First-principles data

With r²SCAN, we obtain for FeRh₄Zn₂Ge in P4/mmm, tetragonal a shortest Rh–Ge distance of 2.57 Å, a shortest Rh–Zn distance of 2.57 Å and a shortest Fe–Rh distance of 2.60 Å. With r²SCAN, we obtain for Pt₂CuGa₃ in R-3c, rhombohedral a shortest Pt–Cu distance of 2.53 Å and a shortest Pt–Ga distance of 2.54 Å. Calculations on Sr₂AgZn₃ in Fmmm, orthorhombic with r²SCAN yield a minimum Zn–Zn interatomic distance of 2.56 Å, a shortest Ag–Zn distance of 2.65 Å and a shortest Sr–Ag distance of 3.36 Å. Calculations on LaRh₆Ge₄ in P-6m2, hexagonal with r²SCAN yield a shortest Rh–Ge distance of 2.48 Å and a shortest La–Ge distance of 3.15 Å. With r²SCAN, we obtain for MgCo₄In₆ in I-42m, tetragonal a minimum Co–Co interatomic distance of 2.36 Å, a shortest Co–In distance of 2.59 Å and a shortest Mg–In distance of 3.12 Å. Calculations on Cu₂AuAl in I4/mmm, tetragonal with r²SCAN yield a shortest Au–Al distance of 2.63 Å and a minimum Cu–Cu interatomic distance of 2.63 Å. With r²SCAN, we obtain for Eu₂GeMoO₈ in I-4, tetragonal a shortest Ge–O distance of 1.78 Å, a shortest Mo–O distance of 1.78 Å and a shortest Eu–O distance of 2.39 Å. With r²SCAN, we obtain for RuZn₄ in I4/m, tetragonal a minimum Zn–Zn interatomic distance of 2.59 Å and a shortest Ru–Zn distance of 2.63 Å. Calculations on Au₂In₃ in P6₃/mmc, hexagonal with r²SCAN yield a shortest Au–In distance of 2.77 Å. With r²SCAN, we obtain for Ba7Nb3O15 in P1 a shortest Nb–O distance of 1.85 Å and a shortest Ba–O distance of 2.54 Å. With r²SCAN, we obtain for Ni₈ZnGe₂ in C2/m, monoclinic a shortest Ni–Ge distance of 2.31 Å and a shortest Ni–Zn distance of 2.43 Å. Calculations on CePdCuGe₂ in I-4m2, tetragonal with r²SCAN yield a shortest Cu–Ge distance of 2.49 Å, a shortest Pd–Ge distance of 2.49 Å and a shortest Ce–Ge distance of 3.25 Å. Calculations on UO₂Cl₂·H₂O in P2₁/m, monoclinic with r2SCAN+rVV10 yield a shortest O–H distance of 0.97 Å, a shortest U–O distance of 1.75 Å and a shortest H–Cl distance of 2.43 Å. With r²SCAN, we obtain for PaFeCoH6 in P-6m2 a shortest Co–H distance of 1.63 Å, a shortest Fe–H distance of 1.66 Å and a shortest Pa–H distance of 2.38 Å. Calculations on PbGeO₃ (lead metagermanate) in R-3, rhombohedral with r²SCAN yield a shortest Ge–O distance of 1.74 Å and a shortest Pb–O distance of 2.27 Å. Calculations on Fr₂Rb₃IO₆ in C2/m, monoclinic with r²SCAN yield a shortest I–O distance of 1.92 Å, a shortest Rb–O distance of 2.80 Å and a shortest Fr–O distance of 2.93 Å.